DFT results

With PBEsol ΔSCF on r2SCAN+rVV10 geometries, we obtain for a surface Al atom (bonded to 5 O; 1.4 Å below the adsorbate-free surface's top heavy atom) beside intact adsorbed WF6 on α-Al2O3 (0001) (hydroxylated, bridging OH: 15.3 nm⁻²) (surface coverage 0.73 nm⁻²) (remark: its lab check passed, but had no case like this; its calibration, in a metal, may not carry over; a bond of the surface opens) a core-level Al 2p3/2 binding energy (from the vacuum level of the adsorbate-free surface, calibrated to one measured line) of 77.77 eV.

Calculations on an isolated slab with 5 metal-atom layers built from bulk P21/c ZrO2 in the (-111) orientation (H2O coverage of 6 per 44 Å² on each side) with r2SCAN+rVV10 (remark: not checked against measurements) yield a change from the bulk in the spacing between cation layers 1 and 2 (counted from the surface, mean of both faces) of 0.2 % and a change from the bulk in the spacing between cation layers 2 and 3 (counted from the surface, mean of both faces) of 0.3 %.

With harmonic transition-state theory on RPBE//rev-vdW-DF2, we obtain for the reaction CH3C(CH)(O)C(CH)CH2* → CH3C(O)C(CH)CH2* + CH* on Ru(10-11) a log10 of the forward rate constant in s⁻¹ (200 °C) of 7.9, a log10 of the forward rate constant in s⁻¹ (300 °C) of 8.9, a log10 of the forward rate constant in s⁻¹ (400 °C) of 9.6 and a log10 of the backward rate constant in s⁻¹ (300 °C, per site at unit coverages) of -4.6.

Calculations on titanium nitride (TiN) (Fm-3m, No. 225) ([221] tensile deformation with full transverse and shear relaxation) with r2SCAN meta-GGA (remark: past the first instability in r2SCAN) yield a transverse strain (perpendicular to the load and to [1-10], at 30% tensile strain) of -5.4 %, a transverse strain (perpendicular to the load and to [1-10], at 32.5% tensile strain) of -5.8 %, a transverse strain (perpendicular to the load and to [1-10], at 35% tensile strain) of -6.0 % and a transverse strain (perpendicular to the load and to [1-10], at 37.5% tensile strain) of -6.3 %.

Calculations on substitutional S on the Si site at the (4,1) stacking fault on the (0001) plane in silicon carbide (SiC) (P63mc, No. 186) (polytype 4H, Zhdanov sequence running towards the Si face, q = 0, referenced to its cubic (k) site in the bulk) with HSE06 on r2SCAN geometries (VASP) (remark: not checked against measurements; a lower structure may be missing) yield a site energy (0.3 Å from the fault's middle towards the cation face, in cubic stacking) of -0.094 eV and a site energy (2.2 Å from the fault's middle towards the anion face, in cubic stacking) of -0.049 eV.

Calculations on Hf0.5Zr0.5O2:Gd,Ta (3.12 and 3.12 cat%, respectively) in the monoclinic P21/c phase (cell and ions relaxed to zero stress, single Hf15Zr15GdTaO64 SQS cell) with r2SCAN+rVV10 (remark: not checked against measurements) yield a shortest edge of the pseudocubic cell of 5.115 Å, a middle edge of the pseudocubic cell of 5.216 Å and a longest edge of the pseudocubic cell of 5.273 Å.

With PBE0-D3(BJ)/SMD//B3LYP-D4, we obtain for OH⁻-induced Si–Si cleavage of SiH2(OH)-SiH2F in water (cluster model for Si) (3 additional explicit water molecules, 1 M etchant, associative mechanism) (remark: this method missed its lab check) a Gibbs energy barrier at 25 °C (largest rise from the reactants or any minimum reached first) of 48.6 kJ/mol and a log10 of the Eyring rate per bond in s⁻¹ (25 °C, 1 mol/L of etchant) of 4.3.

With r2SCAN+rVV10, we obtain for the reaction aniline → NHPh* + H* (by N-H scission) on Cu2O(100) slab with 5.6 bridge-bonded OH per nm² (native Cu oxide model) (lateral cell area: 1.43 nm²) a length of the new H-O bond in the product of 0.96 Å and a length of the new N-Cu bond in the product of 1.90 Å.

With r2SCAN + T-matrix and Boltzmann transport, we obtain for an erbium-for-tin substitution in rutile tin dioxide (P42/mnm, No. 136) (q = -1, w/o free-carrier scattering, directional avg.) (remark: this method missed its lab check on dopants that give free carriers; the defect's scattering is probably a little low) a threshold defect concentration (lowering the lattice thermal conductivity at 300 K by 10%) of 2.7e+19 cm⁻³ and a threshold defect concentration (lowering the lattice thermal conductivity at 300 K by 50%) of 4.6e+20 cm⁻³.

With r2SCAN meta-GGA, we obtain for amorphous indium gallium oxide (In:Ga = 1:1 in atomic ratio) with interstitial hydrogen (O-In2Ga1 sites, averaged) (remark: a learned potential made the glass; not checked against measurements) an energy relative to the average O site (charge +1) of -0.18 eV.

With r2SCAN meta-GGA, we obtain for Si substituting for Ti at the coincidence interface of C54 TiSi2(001) with Ti-terminated TiN(111) (one antisite atom per 1.38 nm², matched at 7:19 surface cells, rotated by 4.2°, TiN strained by -3.1% and -3.6%, with a the shortest axis and c the longest) (remark: not checked against measurements; an idealized interface, with no sites tried inside the TiN; the host has moments that may be an artifact; the interface was relaxed in a higher electronic state; the conductor would break within itself first) a free-surface segregation energy from a substitutional site in bulk TiSi2 (negative if bound) (antisite atom on the TiSi2 fracture surface) of -3.99 eV.

Calculations on the gas-phase dissociation GeMe(vinyl)⁻ → Ge(vinyl) + CH3⁻ with ωB97M-V//ωB97X-D3(BJ) (remark: not checked against measurements) yield a dissociation energy at 0 K of 3.42 eV.

With vdW-DF2, we obtain for atomic Cl adsorbed on bare NiSi(010), in the setting Pnma, whose b is the shortest axis (coverage of 0.89 nm⁻²) (remark: the thin slab distorts; the surface is metastable, as it has a lower form) a shortest bond from adsorbate Cl to surface Si of 2.15 Å.

With ωB97X-D3(BJ), we obtain for gaseous IrH2Cl⁺ (doublet, cation of: chlorodihydridoiridium) a Ir-H distance (center to ligand) of 1.528 Å, a Ir-Cl distance of 2.106 Å, a Cl-Ir-H angle of 93 degrees and a H-Ir-H angle of 75 degrees.

Calculations on a gain peak (mostly the antisymmetric Si-O stretch of O bonded to two Si) in the infrared difference spectrum (after less before, reacting groups only, field normal to the surface, 20 cm-1 line width) of the step O-H* + SiMe3Cl → O-SiMe2Cl* + CH4 on hydroxylated α-cristobalite SiO2(101) (single silanols, 4.9 OH/nm²) (lateral cell size 1.6 nm²) with r2SCAN+rVV10 (remark: not checked against measurements; the product may have lower forms) yield an infrared intensity gained (per cell, as that of one line of the same height) of 330 km/mol.

Calculations on a fluorine-for-antimony substitution in gallium antimonide-I (uncharged defect, fluorine relaxed away from the ideal site, effectively an interstitial with an adjacent vacancy) with r2SCAN meta-GGA yield an on-site force constant of F (softest direction) of 1.4 eV/Å², an on-site force constant of F (intermediate direction) of 2.2 eV/Å² and an on-site force constant of F (stiffest direction) of 4.8 eV/Å².

Calculations on a Si vacancy near the interface of pseudomorphic Si0.75Ge0.25 on Si(001) (0.7 Å into the Si from interface 1, at a site bonded to 4 Si, Fermi level at the VBM of Si0.75Ge0.25, against Si) with HSE06 hybrid DFT (remark: one site in one model; a nearby site is lower; a lower state of another sort isn't counted; not checked against measurements) yield a formation energy (charge +2) of 4.43 eV, a formation energy (charge +1) of 4.21 eV, a formation energy (charge 0) of 4.13 eV and a formation energy (charge -1) of 4.59 eV.

Calculations on AlNiZr (P-62m, No. 189) (r2SCAN-relaxed structure) with DFT (PBEsol) yield a product ρλ of resistivity and mean free path (constant mean free path, along a) of 92.0 ×10⁻¹⁶ Ω m², a product ρλ of resistivity and mean free path (constant mean free path, along c) of 9.43 ×10⁻¹⁶ Ω m² and a product ρλ of resistivity and mean free path (constant mean free path, from the conductivity's mean over directions) of 23.5 ×10⁻¹⁶ Ω m².

With DFT (PBEsol), we obtain for Mn on Al's site in CuAl2 (I4/mcm) a local magnetic moment of the Mn defect atom along the cell's of 3.29 μB.

Calculations on an O atom (bonded to 4 In; 2.76 Å from the defect) at an O vacancy holding one H (charge +1; as H on metal; the missing O was bonded to 4 In; nearest metals In at 2.0 Å, In at 2.5 Å, In at 2.6 Å, In at 3.0 Å and In at 3.7 Å) in amorphous In2O3 with HSE06 on r2SCAN geometries (remark: such values missed their lab check; a learned potential made the glass) yield a quadrupole coupling C_Q of ¹⁷O of 3.62 MHz.

Calculations on CH2CHCHCO adsorbed on the Rh(211) surface with rev-vdW-DF2 yield a shortest bond from adsorbate C to surface Rh of 1.96 Å, a shortest bond from adsorbate O to surface Rh of 2.14 Å, a longest C-H bond length within the adsorbate of 1.10 Å, a longest C-C bond length within the adsorbate of 1.48 Å and a C-O bond length within the adsorbate of 1.25 Å.

With HSE06 hybrid DFT, we obtain for oxygen vacancy near the a-SiO2/a-InGaZnO4 interface (distance from interface 2 into the amorphous InGaZnO4: 6.3 Å) (remark: one site in one model; shallow levels aren't counted; a lower structure may be missing) a stable charge across the gap of amorphous InGaZnO4 of 2 e.

With r2SCAN meta-GGA, we obtain for an In atom (with a share of the trapped electrons; neighbours O at 2.15, 2.23 and 2.40 Å; nearest metal Zn at 2.63 Å; 3.1 Å from the defect) at interstitial H (charge -1; as a hydroxyl; nearest metals Zn at 2.4 Å, Zn at 2.5 Å, Zn at 2.6 Å, In at 3.1 Å and Ga at 3.3 Å) in InGaZnO4 (amorphous, low density, 5.24 g/cm³) (remark: such values missed their lab check, which had only other elements; a learned potential made the glass; metals trap two of the electrons, and in HSE06 such forms are almost never as stable as charge +1; includes a lasting rearrangement of the glass; the sign means little, as η is near 1) a quadrupole coupling C_Q of ¹¹⁵In of -346 MHz and a field-gradient asymmetry η of 0.95.

Calculations on a nitrogen-site vacancy in wurtzite aluminum nitride (charge -2, spin 1/2, about Cs symmetry, nucleus: Al with 3 N at 2.02 to 2.04 Å, with the most spin) with HSE06 hybrid DFT (remark: the isotropic part lacks core polarization) yield an isotropic ²⁷Al hyperfine coupling a of -5.73 MHz and an axial ²⁷Al hyperfine coupling b (A∥ = a + 2b) of -15.0 MHz.

Calculations on a free-standing (101) slab of tetragonal (P42/nmc) HfO2 with 4 cation layers (clean slab, indexed to a 3.6 × 3.6 × 5.2 Å bulk cell) with r2SCAN+rVV10 (remark: not checked against measurements) yield a surface energy (mean of both faces) of 1.55 J/m², an energy relative to the bulk monoclinic (P21/c) phase of 669.2 meV per cation, an energy of the crystal that it was cut from relative to the bulk monoclinic (P21/c) phase of 127.8 meV per cation and a magnitude of the difference between its faces' vacuum levels of 0.00 eV.

With r2SCAN meta-GGA, we obtain for interstitial hydrogen in amorphous indium gallium zinc oxide (In:Ga:Zn = 1:1:4) (structure 3, 156 atoms per cell) (remark: a learned potential made the glass; the activation energy is too high, to judge by measurements) a long-range migration barrier from the deepest site (charge +1) of 1.20 eV.

Calculations on gaseous YCp2 (name: bis(cyclopentadienyl)yttrium) with ωB97X-D3(BJ) yield a Hirshfeld charge on the Y atom of 0.32 e, a Hirshfeld charge on each cyclopentadienyl ligand of -0.16 e, a Hirshfeld spin population on the Y atom of 0.84 and a Hirshfeld spin population on each cyclopentadienyl ligand of 0.08.

Calculations on the reaction Hf(NMe2)4 → Hf(NMe2)3* + NMe2* (Hf(NMe2)4 = tetrakis(dimethylamido)hafnium) at a full inhibitor layer of (dimethylamino)trimethylsilane (bound by SiMe3(NMe2) → SiC5H14N* + ½ H2; 2.0 per nm²) on bare Mo(110) (1.54 nm² cell) with r2SCAN+rVV10 (remark: the inhibitors move aside, over an unknown barrier) yield a reacting Hf-N distance at the transition state of 2.97 Å and a reacting N-Mo distance at the transition state of 2.30 Å.

With r2SCAN meta-GGA, we obtain for a Si dangling bond (backed by three C) with added F near the interface of Al2O3 on 4H-SiC(0001) (0.9 Å into the 4H-SiC from interface 1, the Si face, (0001), of 4H-SiC against Al2O3) (remark: one site in one model; the site was built around H, so may be tight; a lower structure may be missing; not checked against measurements) a binding energy (positive if bound) relative to a free F atom (charge 0 before and after) of 6.35 eV, a binding energy (positive if bound) relative to a free F atom (Fermi level at the VBM of 4H-SiC) of 5.20 eV, a binding energy (positive if bound) relative to a free F atom (Fermi level at mid-gap of 4H-SiC) of 6.35 eV and a binding energy (positive if bound) relative to a free F atom (Fermi level at the CBM of 4H-SiC) of 5.87 eV.

With r2SCAN + SOC, we obtain for CdPdCa (Pnma, No. 62) (at the r2SCAN equilibrium geometry, lattice constants ordered b < a < c) a product ρλ of resistivity and mean free path (constant mean free path, along a) of 17.3 ×10⁻¹⁶ Ω m², a product ρλ of resistivity and mean free path (constant mean free path, along b) of 14.5 ×10⁻¹⁶ Ω m², a product ρλ of resistivity and mean free path (constant mean free path, along c) of 15.6 ×10⁻¹⁶ Ω m² and a product ρλ of resistivity and mean free path (constant mean free path, from the conductivity's mean over directions) of 15.7 ×10⁻¹⁶ Ω m².

Calculations on interstitial Si in zinc-blende BP (F-43m) (neutral) with r2SCAN meta-GGA yield a distance from Si to B (the nearest B) of 1.89 Å, a stretching force constant between Si and B (the nearest B) of 15.7 eV/Å², a distance from Si to P (the nearest P) of 2.06 Å, a stretching force constant between Si and P (the nearest P) of 18.7 eV/Å², a distance from Si to B (the 2nd to 3rd nearest B) of 2.24 Å and a stretching force constant between Si and B (the 2nd to 3rd nearest B) of 3.2 eV/Å².

With PBE0-D3(BJ)//ωB97X-D3(BJ), we obtain for the gas-phase dissociative electron attachment e⁻ + InCp → In⁻ + Cp (remark: not checked against measurements; an atom's spin-orbit lowering may be too small) a thermochemical threshold energy at 0 K of 2.75 eV.